Computed values

| Compound | Symmetry | Functional | Remark | B/G ratio | Longitudinal elastic wave velocity (vl) [km/s] | Shear-wave speed cs [km/s] | Average acoustic velocity [km/s] | θ_Debye [K] | κph,min [W/(m K)] |
|---|---|---|---|---|---|---|---|---|---|
| Ba2La2Cu2Ti2O11 | P4/mmm | r2SCAN meta-GGA | - | 1.78 | 6.30 | 3.57 | 3.97 | 504 | 1.4 |
| SrZn2AsN | Cmcm | r2SCAN meta-GGA | - | 2.05 | 4.68 | 2.55 | 2.84 | 325 | 0.81 |
| Rb4MnF6 | R-3c | r²SCAN+U | - | 1.94 | 3.64 | 2.01 | 2.24 | 248 | 0.59 |
| orthorhombic TaCrCuS4 | Imma | r2SCAN meta-GGA | metallic, and in good metals electrons carry most of the heat | 2.38 | 5.30 | 2.75 | 3.08 | 352 | 0.88 |
| tetragonal GaPt12Pd3 | P4/mmm | r2SCAN meta-GGA | metallic, and in good metals electrons carry most of the heat | 4.03 | 4.19 | 1.81 | 2.04 | 246 | 0.71 |
| orthorhombic AuNb2N | Cmcm | r2SCAN meta-GGA | metallic, and in good metals electrons carry most of the heat | 2.99 | 5.21 | 2.50 | 2.82 | 345 | 0.96 |
| orthorhombic RaGe6N8 | Imm2 | r2SCAN meta-GGA | - | 1.66 | 6.28 | 3.63 | 4.03 | 498 | 1.3 |
| CrFe4Co | P4/mmm | r2SCAN meta-GGA | metallic, and in good metals electrons carry most of the heat | 1.86 | 6.12 | 3.43 | 3.81 | 501 | 1.4 |
| monoclinic RuAgF5 | C2/c | r2SCAN meta-GGA | - | 1.98 | 2.99 | 1.64 | 1.83 | 216 | 0.55 |
| Ti3Mo3B4 | Amm2 | r2SCAN meta-GGA | metallic, and in good metals electrons carry most of the heat | 1.31 | 8.56 | 5.27 | 5.81 | 771 | 2.1 |
| orthorhombic In2CuSr | Cmcm | r2SCAN meta-GGA | metallic, and in good metals electrons carry most of the heat | 1.74 | 3.56 | 2.03 | 2.26 | 231 | 0.50 |
| triclinic TiIn2FeO6 | P1 | r²SCAN+U | - | 2.86 | 6.37 | 3.11 | 3.49 | 459 | 1.4 |
| rhombohedral Ga2Zn2Au2Sc | R-3m | r2SCAN meta-GGA | metallic, and in good metals electrons carry most of the heat | 3.42 | 3.88 | 1.78 | 2.01 | 231 | 0.62 |
| triclinic Ca4Li2Si4O13 | P-1 | r2SCAN meta-GGA | - | 1.72 | 7.24 | 4.15 | 4.61 | 594 | 1.6 |
| tetragonal Au3AgMg2 | P4/mmm | r2SCAN meta-GGA | metallic, and in good metals electrons carry most of the heat | 4.07 | 3.38 | 1.45 | 1.64 | 188 | 0.52 |
| monoclinic GeSiON2 | Cm | r2SCAN meta-GGA | - | 1.43 | 7.79 | 4.69 | 5.18 | 661 | 1.8 |